First-principles data

At the DFT-r2SCAN level, ZnCO3 (zinc(II) carbonate) in Pnma, no. 62 (for T = 300 K) shows an upper cut-off frequency enclosing 50% of the integrated spectral thermal conductivity κ(ω) for 100 nm grains of 81 1/cm and an upper cut-off frequency enclosing 90% of the integrated spectral thermal conductivity κ(ω) for 100 nm grains of 224 1/cm.

According to DFT-r2SCAN, ZnBa3Sb2O9 in P-3m1, no. 164 (remark: without LO-TO splitting) has a maximum zone-center phonon frequency (no LO-TO splitting) of 726 1/cm.

According to r2SCAN+rVV10, hexagonal BiRb3 (remark: without LO-TO splitting) has a maximum zone-center phonon frequency (no LO-TO splitting) of 87 1/cm.

At the r2SCAN + spin-orbit coupling level, InBi3Se6 in R3m, no. 160 (remark: The undoped crystal's own electrons and holes change the coefficient by 10 μV/K or more up to 10¹⁸ per cm³ at 300 K, up to 10¹⁹ at 600 K and up to 10²⁰ at 900 K, and the second set's often at heavier doping and lower temperature too. Those values, of which some even have their sign reversed, hang on the gap, and on giving electrons and holes the same relaxation time. r2SCAN usually makes a gap too narrow. HSE06 gives these bands a gap of 0.30 eV) shows an intrinsic electron or hole concentration at 300 K of 8.3e+16 per cm³, an intrinsic electron or hole concentration at 600 K of 1.9e+18 per cm³ and an intrinsic electron or hole concentration at 900 K of 8.6e+18 per cm³.

At the r2SCAN+U level, MoMg2O4 in P4_122, no. 91 (for T = 300 K) shows a cutoff frequency for 50% of the phonon heat transport of 77 1/cm and a cutoff frequency for 90% of the phonon heat transport of 146 1/cm.

At the r2SCAN+U level, CaTi2O4-type ferrosoferric oxide shows an rms vibrational amplitude of Fe in the a direction at 298 K of 0.067 Å, an rms displacement of Fe along the b axis at 298 K of 0.071 Å, a √⟨u_c²⟩ of Fe at 298 K of 0.089 Å, an rms vibrational amplitude of O in the a direction at 298 K of 0.073 Å, an rms displacement of O along the b axis at 298 K of 0.075 Å and a √⟨u_c²⟩ of O at 298 K of 0.079 Å.

According to r2SCAN + spin-orbit coupling, holes in KH3F4 in R-3c (remark: The holes are so heavy that they may hop rather than move in bands, which the calculation assumes) has a maximum PF/τ at 300 K of 11 ×10¹⁰ W/(m K² s), a maximum PF/τ at 600 K of 11 ×10¹⁰ W/(m K² s) and a maximum PF/τ at 900 K of 9.8 ×10¹⁰ W/(m K² s).

According to DFT-r2SCAN, MgSrBaTeO6 in F-43m, no. 216 has an atomic volume of 13.0 Å³ per atom.

At the r2SCAN+rVV10 level, Cd2Ba2O2TeSe in P3m1, no. 156 shows an average vibrational frequency of the barium atoms of 94 1/cm, an average vibrational frequency of the cadmium atoms of 108 1/cm, an average vibrational frequency of the oxygen atoms of 322 1/cm, an average vibrational frequency of the tellurium atoms of 104 1/cm and an average vibrational frequency of the selenium atoms of 130 1/cm.

According to DFT-r2SCAN, Ga3AlO6 in P-1 has a frequency of the most intense Raman mode of 780 1/cm, an area fraction of the most intense Raman line in per cent of 27, a Raman efficiency (strongest line) of 38 ×10⁻⁹ per cm per sr, a Raman scattering efficiency integrated over the whole spectrum of 140 ×10⁻⁹ per cm per sr and an average high-frequency dielectric constant ε∞ of 3.55.

According to DFT-r2SCAN, NaSr3Be3B3O9F4 in R3m, no. 160 has a B–O nearest-neighbor distance of 1.37 Å, a Be–O nearest-neighbor distance of 1.58 Å, a Be–F nearest-neighbor distance of 1.67 Å, a Na–F nearest-neighbor distance of 2.22 Å and a Sr–F nearest-neighbor distance of 2.44 Å.

According to DFT-r2SCAN, triclinic zinc molybdenum oxide has a single-axis rms displacement u_rms (Zn, 0 K) of 0.044 Å, a single-axis rms displacement u_rms (Mo, 0 K) of 0.036 Å and a single-axis rms displacement u_rms (O, 0 K) of 0.066 Å.

At the DFT-r2SCAN level, AlScTeO6 in P-31c, no. 163 shows a vibrational Helmholtz free energy at 50 K of 81 meV atom⁻¹, a vibrational Helmholtz free energy at 100 K of 80 meV atom⁻¹, a vibrational Helmholtz free energy at 200 K of 75 meV atom⁻¹, a vibrational Helmholtz free energy at 298 K of 64 meV atom⁻¹, a vibrational Helmholtz free energy at 600 K of -4 meV atom⁻¹ and a vibrational Helmholtz free energy at 1000 K of -148 meV atom⁻¹.

According to DFT-r2SCAN, SnGa2MgN4 in I-42m, no. 121 (for T = 300 K) has a phonon thermal conductivity in the a direction inside one 100 nm grain of 21 W/m·K, an intragranular κ_lat along the b axis (grain size 100 nm) of 21 W/m·K and a phonon thermal conductivity in the c direction inside one 100 nm grain of 19 W/m·K.

According to DFT-r2SCAN, Sn2RuNiTa2 in I-42d, no. 122 has a highest phonon frequency ω_max of 277 1/cm, a highest Γ-point LO phonon wavenumber of 277 1/cm, a phonon band centre of 169 1/cm, a Debye temperature from the mean phonon frequency of 325 K, a widest gap in the phonon density of states of 10 1/cm and a zero-point energy (ZPE) of 31.5 meV atom⁻¹.

At the r2SCAN + spin-orbit coupling level, mobile holes (h⁺) in PdGeO4 in C2/m, no. 12 shows a thermopower S with 1e+18 carriers/cm³ at 300 K of 682 uV/K, a thermopower S with 1e+19 carriers/cm³ at 300 K of 484 uV/K, a thermopower S with 1e+20 carriers/cm³ at 300 K of 290 uV/K and a thermopower S with 1e+21 carriers/cm³ at 300 K of 120 uV/K.